First-principles data

formula; space group; system; theory; strain-induced change in total energy [meV/atom]; ⟨σ_∥⟩ (tension positive) [GPa]
2H-silicon carbide; -; -2.25% (10-10) biaxial strain; EDIP (force field); 16.50; -11.63
rock-salt MgS; Fm-3m; +2% biaxial strain in the (001) plane; PET-OMat-S (machine-learned potential); 6.228; 2.691
D022 vanadium trialuminide; -; biaxially strained by +3% in the (001) plane, cell otherwise fixed; MACE-MPA-0 (machine-learned potential); 21.93; 7.549
tetragonal GaBP2; P-4m2; +3% (001) biaxial strain; SevenNet-l3i5 (machine-learned potential); 15.68; 5.456